With DFT-HSE06, we obtain for CuNiIrBa in R3m a volume of 20.9 Å³ per atom. Calculations on Hf2TiSe4Te2 in C2/m with rVV10 yield a bulk modulus of 31 GPa. With DFT-HSE06, we obtain for LaIr3Zn2 in P6/mmm a volume of 17.4 Å³ per atom. Calculations on Zn₂Cu₂Ca₃P₄ in P-3m1 (-1.5% uniaxial strain along [0001]) with MN15 yield a calculated band gap of 2.24 eV. With MS0, we obtain for GaRhRuNb in F-43m a density of states within about 0.2 eV of the Fermi level of 1.105 states/eV per atom and a mean Fermi velocity of 2.179 10⁵ m/s. Calculations on Cd₃ZnRu₂Ti₆ in I4mm with DFT-r2SCAN yield an energy of formation of -0.26 eV per atom. With DFT (LDA), we obtain for MgHgS₂ in P3m1 a hole mass (harmonic mean over directions) of 0.303 m_e, a shear modulus (Hill average) of 16.32 GPa, a Young's modulus (Hill average) of 45.10 GPa, an elastic constant C11 of 87.69 GPa and an elastic constant C12 of 56.25 GPa. Calculations on InNi₄Gd in F-43m with DFT-r2SCAN yield a volume of 14.4 Å³ per atom.